| compound | system | method | remark | valence band maximum below the vacuum level [eV] |
|---|---|---|---|---|
| gallium sulfide (GaS) | 2D sheet | HSEsol | - | 6.87 |
| hafnium zirconium sulfide (Hf2ZrS6) | 2D sheet, in-plane εxx = εyy = -0.75% | PBE | - | 6.29 |
| SnSb2Te4 | sheet, +1.5% biaxial strain in its plane | r²SCAN | - | 5.14 |
| AlPN2 | 2D sheet, in-plane εxx = εyy = +1.6% | PBE | - | 5.82 |
| titanium selenide (TiSe2) | 2D sheet | PBEsol | - | 6.08 |
| Zr2S3Se | 2D sheet | rSCAN | - | 6.39 |
| Pb2SSe | 2D sheet | WC | doubtful | 4.49 |
| Ga2SeS | 2D sheet | PBEsol+SOC | doubtful | 6.12 |
| In5SbSe9 | sheet | HSE06@PBE | doubtful | 5.79 |
| gallium selenide (GaSe) | 2D sheet | LDA | - | 5.79 |
| Sb4Se3Te3 | 2D sheet, in-plane εxx = εyy = +3% | PBE+D3(BJ) | doubtful | 5.08 |
| tungsten molybdenum selenide (WMoSe4) | 2D sheet | HSEsol | - | 5.67 |
| SnGeS2Se2 | 2D sheet | HSE06@PBE | - | 6.35 |
| Pb2Sn2I7Br | sheet, +4% biaxial strain in its plane | PBE | doubtful | 6.24 |
| bismuth vanadium bromide (BiVBr6) | 2D sheet | PBE | - | 5.81 |
| HfNI | 2D sheet, in-plane εxx = εyy = +1% | optB88-vdW | - | 5.41 |